Simulation summary

DFT (r2SCAN) run on MnPt₂Zn₈ [Immm] finished: average Bader charge of Mn = 0.53 e, average Bader charge of Pt = -1.21 e, average Bader charge of Zn = 0.24 e
DFT (r2SCAN) run on ZnMnN [R3m] finished: lightness (L*) = 72, a* value = 1, CIELAB b* = -1, C* (CIELAB color) = 1